AgGaSSe (Pc, no. 7) by rev-vdW-DF2 (remark: doubtful: it includes the strain energy of another functional's geometry) → energy of mixing from AgGaS2 and AgGaSe2 in the Pna21 structure 4.124 meV/atom
Ag4Ga4Se7S (P1) by PBEsol+D3 (remark: doubtful: it includes the strain energy of another functional's geometry) → energy of mixing from AgGaS2 and AgGaSe2 in the Pna21 structure 0.307 meV/atom